Calculated properties

At the a mean-field microkinetic model on RPBE//rev-vdW-DF2 (worse than guessing on published processes) level, TaSi2 deposition on Si-terminated TaSi2(10-12) by thermal ALD with alternating exposures to Ta((CH3)3CN)(N(CH3)2)3 (first) and SiH3CH3 (doses: 10 Pa for 2 s then 100 Pa for 10 s, with 5 s purges) (remark: this model missed its lab check; growth from the precursor alone may be false; the model has no sink for the precursor's carbon, so any that stays limits growth; saturation is unsure, as dense layers rebuild the surface; no growth of TaSi2, with solid TaC favoured; that may be false, as this functional puts deposition too far uphill; not yet steady) shows a net growth per cycle (GPC) of Si at 200 °C of 0.0069 atoms/nm² and a net growth per cycle (GPC) of Ta at 200 °C of 0.00 atoms/nm².

According to r2SCAN on r2SCAN+rVV10 geometries, an Ir atom (bonded to 6 C, and to 3 Ir of the surface) of intact adsorbed (1,3-cyclohexadiene)(methylcyclopentadienyl)iridium on pristine Ir(111) (coverage 0.98 per nm²) (remark: partly dissociated, with a bond stretched by over 18%) has a ground-state QTAIM charge of Ir of 0.37 e, a q_Bader(Ir) with the core hole (hole charge included) of 0.18 e and a Bader electron gain ΔN of the adsorbate in response to core ionization (overestimates the transferred charge) of 1.01.

According to DFT (r2SCAN), an O atom (bonded to 2 Ga and 1 Zn; 3.68 Å from the defect) at an O vacancy (charge +2; the missing O was bonded to 2 Ga and 1 Zn; nearest metals Ga at 2.1 Å, Ga at 2.7 Å, Zn at 2.7 Å, Ga at 3.4 Å and Zn at 3.9 Å) in a-InGaZnO4 (cooling rate 270 K/ps) (remark: such values missed their lab check; a learned potential made the glass) has a C_Q(¹⁷O) of 4.42 MHz and a quadrupolar asymmetry parameter η_Q of 0.87.

According to r2SCAN-D4//PBE0-D3(BJ), the gas-phase reaction Co(acac)2 → Co(acac)(CH3) + CH3C(O)CHCO (acac: acetylacetonate) (remark: the same calculation in ωB97M-V missed its lab check on main-group barriers; the saddle lies below the separated products; a bond opens before this saddle, over an unknown barrier) has a one-step enthalpy of activation, 298 K of 226.7 kJ mol⁻¹.

According to RPBE on rescaled rev-vdW-DF2 geometries, the Zn_Si defect 0.6 Å beneath the Co/Si-terminated (100) surface of CoSi (remark: the same calculation in rev-vdW-DF2 missed its lab check on pure metals; the clean slab may be magnetic) has a reaction energy ΔE for host + Zn(s) → Zn-substituted host + Si(s) of 1.00 eV.

According to optB88-vdW//rev-vdW-DF2, Mo(CO) adsorbed on Mo(111) (remark: the same calculation in rev-vdW-DF2 missed its lab check) has a formation energy (reference phases: Mo(s), CH4(g), H2O(g), H2(g)) of 1.14 eV.

According to B2GP-PLYP-D3(BJ)//ωB97X-D3(BJ), gaseous Ge(NH2)⁻ (triplet, anion of: amidogermanium) (remark: the singlet is spin-contaminated, so the true gap is probably about twice this) has a singlet–triplet electronic energy gap (E_S − E_T) of 0.17 eV.

At the CCSD(T)//ωB97X-D3(BJ) level, the DEA reaction of an isolated Mo(C6H6) molecule yielding Mo⁻ and neutral C6H6 (remark: not checked against measurements; some of this molecule's thresholds have a large triples correction) shows a minimum energy thermochemically required for the reaction at 0 K of 0.61 eV.